First-principles data

With r2SCAN meta-GGA, we obtain for GaO8RbSe2 (C2/m) a Se 4p electron count per atom (filled states) of 1.4, a normalized first moment of the occupied Se 4p projected density of states about the VBM of -5.34 eV, an O 2p electron count per atom (filled states) of 4.9 and a normalized first moment of the occupied O 2p projected density of states about the VBM of -2.21 eV.

Calculations on PSe3Si2Y6 (C2/m) with r2SCAN meta-GGA yield an Y 4d electron count per atom (filled states) of 2.0, a Si 3p electron count per atom (filled states) of 3.3, an occupied Si 3p band centre relative to EF of -1.70 eV, a P 3p electron count per atom (filled states) of 4.0, an occupied P 3p band centre relative to EF of -3.11 eV and a Se 4p electron count per atom (filled states) of 4.7.

Calculations on Sc2PdGa2 (C2/m) with r2SCAN meta-GGA yield a Ga 4p electron count per atom (filled states) of 2.6 and an occupied Ga 4p band centre relative to EF of -2.31 eV.

Calculations on Au2CaScSi2 (P-6m2) with r2SCAN meta-GGA yield a Sc 3d electron count per atom (filled states) of 2.0, an occupied Sc 3d band centre relative to EF of -2.72 eV, an Au 5d electron count per atom (filled states) of 9.6, an occupied Au 5d band centre relative to EF of -5.66 eV, a Si 3p electron count per atom (filled states) of 3.3 and an occupied Si 3p band centre relative to EF of -3.67 eV.

With r2SCAN meta-GGA, we obtain for HfNiPt (P4/nmm) a Hf 5d electron count per atom (filled states) of 2.9, an occupied Hf 5d band centre relative to EF of -3.15 eV, a Ni 3d electron count per atom (filled states) of 8.9, an occupied Ni 3d band centre relative to EF of -1.71 eV, a Pt 5d electron count per atom (filled states) of 8.9 and an occupied Pt 5d band centre relative to EF of -4.45 eV.

With r2SCAN+U, we obtain for NiO13Te6 (R-3) a Ni 3d electron count per atom (filled states) of 8.2, a normalized first moment of the occupied Ni 3d projected density of states about the VBM of -2.65 eV, a Te 5s electron count per atom (filled states) of 1.4, a normalized first moment of the occupied Te 5s projected density of states about the VBM of -8.27 eV, a Te 5p electron count per atom (filled states) of 1.9 and a normalized first moment of the occupied Te 5p projected density of states about the VBM of -4.49 eV.

Calculations on GePS (Pnna) with r2SCAN+rVV10 yield a Ge 4s electron count per atom (filled states) of 1.3, a normalized first moment of the occupied Ge 4s projected density of states about the VBM of -9.46 eV, a Ge 4p electron count per atom (filled states) of 2.3, a P 3p electron count per atom (filled states) of 3.4, a normalized first moment of the occupied P 3p projected density of states about the VBM of -2.97 eV and a S 3p electron count per atom (filled states) of 4.5.

With r2SCAN meta-GGA, we obtain for B3LaO10Yb4 (Cm) an Yb 4f electron count per atom (filled states) of 13.8, a normalized first moment of the occupied Yb 4f projected density of states about the VBM of -0.17 eV, a B 2p electron count per atom (filled states) of 1.1, a normalized first moment of the occupied B 2p projected density of states about the VBM of -8.88 eV, an O 2p electron count per atom (filled states) of 4.9 and a normalized first moment of the occupied O 2p projected density of states about the VBM of -7.08 eV.